DFT results

Compound & Space group & Method & Remark & Harmonic mean of the directional hole effective masses [m_e] \\
\hline
Li$_{4}$TiO$_{4}$ & Cmcm & PBE & doubtful & 2.457 \\